First-principles data

At the PBEsol ΔSCF on r2SCAN+rVV10 geometries level, an O atom (in a molecule with no bond to the surface; bonded to S; accepting an H bond from O; one of 2 alike) of intact adsorbed MeSO3H on amorphous SiO2 with 4.1 OH per nm² (coverage 0.69 per nm²) (remark: its lab check passed, but had no case like this; one small patch, and a learned potential made the glass; the surface is metastable, as it has a lower form) shows an O 1s core ionization energy (relative to the vacuum level of the surface with no adsorbate, calibrated using one experimental peak) of 537.84 eV and a ΔE_B(O 1s) relative to the substrate line of -0.33 eV.